Computed values

Crystal  Method  Remark  200 °C forward rate constant, log10(k/s⁻¹)  300 °C forward rate constant, log10(k/s⁻¹)  400 °C forward rate constant, log10(k/s⁻¹)  log10 of the backward rate constant in site⁻¹ s⁻¹ at 300 °C and unit coverages
cyclo[C(CCH)CCHCHCHCH]* fragmentation to cyclo[CCCHCHCHCH]* + CHC* on the (10-15) surface of ruthenium  harmonic transition-state theory on r²SCAN+rVV10//rev-vdW-DF2  the same calculation in rev-vdW-DF2 missed its lab check on barriers  -0.7  1.8  3.5  0.7